Computed values

* Sn₃TiS₃Se₅ (Pm), two-dimensional crystal, 2-layer slab: HSEsol+SOC (remark: doubtful) electron affinity 5.89 eV
* SrMnTeO6 (P312), (11-20) surface, 10.2 Å film: r2SCAN+rVV10 electron affinity 4.84 eV
* wolframite-type NiMoO4 (P2/c), (001) surface, 4.9 Å film: DFT (PBEsol) (remark: not the ground state) electron affinity 6.17 eV
* NiGeO₃ (R3̄), (112̄0) slab, 4.9 Å thick: r2SCAN meta-GGA electron affinity 5.43 eV
* CdTiTeO6 (P312), (11-20) surface, 10.3 Å film: HSE06 hybrid DFT electron affinity 4.85 eV
* BiLaCa₂O₆ (R3̄), (112̄0) slab, 9.0 Å thick: DFT (PBEsol) electron affinity 4.04 eV
* thallium hexafluorogermanate (Fm3̄m), (110) slab, 9.0 Å thick: DFT (PBEsol) electron affinity 3.14 eV
* rhombohedral chromium trichloride, two-dimensional crystal, 1 layer thick: HSE06 hybrid DFT electron affinity 4.51 eV
* scandium tantalate (P2/m), two-dimensional crystal, 3-layer slab: r2SCAN+D3(BJ) electron affinity 4.34 eV
* ZrYSe₃ (P2₁/m), (010) slab, 3.8 Å thick: r2SCAN+SOC electron affinity 4.13 eV
* GaCdAsS (R3m), (112̄0) slab, 8.1 Å thick: r2SCAN meta-GGA electron affinity 3.79 eV
* CuLaSrSe₃ (P2₁/m), (010) slab, 4.1 Å thick: DFT (PBEsol) electron affinity 3.01 eV
* Pb₃S₂Se (Immm), (100) slab, 8.4 Å thick: HSE06 hybrid DFT electron affinity 3.11 eV
* GdO₂ (C2/m), (010) slab, 3.9 Å thick: LDA+U+SOC electron affinity 1.90 eV
* Zn₂SrF₆ (C2/m), (010) slab, 4.0 Å thick: HISS electron affinity 2.30 eV
* calcium fluoride (Fm3̄m), (311) slab, 4.9 Å thick: HSE06 hybrid DFT electron affinity 1.10 eV
* alpha-quartz GeO2 (P3121), (10-11) surface, 13.8 Å film: PBEsol+D3 electron affinity 6.89 eV
* MgSiO3 post-perovskite (Cmcm), (110) surface, 5.2 Å film: PBEsol+D3(BJ) electron affinity 3.12 eV
* NaCl-type strontium sulphide, (001) slab, 12.0 Å thick: AM05 electron affinity 1.61 eV
* CdMgSTe (R3m), (112̄0) slab, 8.6 Å thick: N12 electron affinity 3.46 eV
* GaIn₅Sb₆ (C2), (100) slab, 20.5 Å thick: r2SCAN+D4 electron affinity 4.08 eV
* Hg₃S₂Se (P3m1), (112̄0) slab, 8.4 Å thick: r2SCAN meta-GGA (remark: doubtful: the cells may differ in a second way, such as a distortion that only some of them made, so their differences needn't come from the stated change) electron affinity 4.75 eV
* SnPbMgSe₃ (P3m1), (112̄0) slab, 6.2 Å thick: HSEsol electron affinity 4.02 eV
* TlI-type thallium(I) bromide, two-dimensional crystal, 1 layer thick: rev-vdW-DF2 electron affinity 2.51 eV